r²SCAN gives NiSi2P3 (100) [Imm2, #44] (t_film = 5.2 Å) a calculated energy band gap of 0.00 eV.
HSE predicts that a P_S center (site 3 of 4) in Cd6ZnS4Se3 [R3m, #160] (1/12 substitution) (remark: doubtful: a missing or small moment may come from starting with too little spin, or none) has a ΔE_sub of 2.84 eV.
HSE predicts that the (100) surface of LaHfNbN3 [P21/m] (16.7 Å film) has a DOS within ~0.2 eV of EF of 0.284 states/eV per atom.
AM05 gives a S_Se center in bismuth oxyselenide (Bi2O2Se) [I4/mmm, #139] (1/5 substitution) (remark: doubtful: it includes the strain energy of another functional's geometry) a ΔE_sub of 0.19 eV.
r2SCAN+rVV10 predicts that Al substituting for B (3-fold site) in Ti3B4 [C2/m] (1 in 20) has a DOS within ~0.4 eV of EF of 0.360 states/eV per atom.
r2SCAN+rVV10 predicts that D023 MgAg3 (100) (t_film = 4.1 Å) has a WF of 4.23 eV.
r²SCAN predicts that LaRhGe2 (001) [Cmcm, #63] (t_film = 6.5 Å) has an E_surf of 1.12 J/m2.
r²SCAN predicts that a neutral He interstitial in LaY5As6 [C2/m] (36-atom cell, from the pure elements) has a ΔEf of 1.65 eV.
r2SCAN+D3(BJ)-ATM gives a Ca_Ta center in M'-yttrium tantalate [P2/c, #13] (1/4 substitution) a ΔE_sub of 8.41 eV.
LDA gives YGe2TaO8 [I-4m2] a directionally averaged hole effective mass (harmonic mean) of 2.517 m_e.
r²SCAN gives La substituting for Sr in BaSrZnAl [R3m] (1 in 7) a DOS within ~0.4 eV of EF of 0.908 states/eV per atom.
GGA-PBEsol gives Zr4AgZn (110) [P4/mmm, #123] (t_film = 9.2 Å) a calculated energy band gap of 0.00 eV.
GGA-PBEsol predicts that Cl substituting for S (2-fold site) in InAlS2 [C2/m] (1 in 16) has a ΔE_sub of -0.39 eV.
r²SCAN predicts that Ag substituting for Cu in CuNO3 [R-3c] (1 in 8) has a calculated largest energy gap near the Fermi level of 0.507 eV and a calculated ε(lowest unoccupied) − ε(highest occupied) of 0.507 eV.
B3PW91 predicts that aluminium niobate (AlNbO4) [P2, #3] has a calculated largest energy gap near the Fermi level of 5.160 eV and a calculated ε(lowest unoccupied) − ε(highest occupied) of 5.160 eV.
r²SCAN predicts that Y2Pt6P (0001) [R-3m, #166] (t_film = 11.3 Å) has a DOS within ~0.2 eV of EF of 0.222 states/eV per atom.
mBEEF predicts that ScZr4In (010) [Cmmm, #65] (t_film = 7.1 Å) has a DOS within ~0.2 eV of EF of 1.822 states/eV per atom.
LDA (VWN) predicts that boron monoselenide (BSe) [P-3m1, #164] has a calculated energy band gap of 1.86 eV.
r²SCAN predicts that a Ge_Ni (q = 0) center (site 4 of 5) in VNi14Ge [P4/mmm, #123] (cell size N_atoms = 32) (remark: doubtful) has a DOS within ~0.4 eV of EF of 0.947 states/eV per atom, a spin polarisation near the Fermi level of -55.50 %, a total spin moment ms of the cell of 10.04 μ_B and a largest atomic spin magnetic moment of 0.891 μ_B.
r²SCAN gives a Sc_Ga (q = 0) center in Sc2Rh4ZnGa [P4/mmm, #123] (cell size N_atoms = 32) a DOS within ~0.4 eV of EF of 0.304 states/eV per atom.
r²SCAN gives Pt substituting for Cu in stannite Cu2HgGeS4 [I-42m] (25% Pt) an a-axis lattice constant of 5.509 Å, a c of 10.67 Å, an avg. dopant–NN distance (4 neighbors) of 2.359 Å and a change in cell volume per atom of 1.743 %.
r²SCAN predicts that Na2CdBr3Cl [Amm2] has a formation enthalpy of -1.64 eV per atom.
HSE predicts that CaPt2Ga2 (100) [I4/mmm, #139] (t_film = 8.2 Å) has a calculated energy band gap of 0.00 eV.
HSE gives a neutral Zn vacancy (site 3 of 3) in Sc2Zn3O6 [R3m] (44-atom cell) a calculated largest energy gap near the Fermi level of 2.923 eV, a calculated ε(lowest unoccupied) − ε(highest occupied) of 0.000 eV, a total spin moment ms of the cell of 2 μ_B and a largest atomic spin magnetic moment of 0.462 μ_B.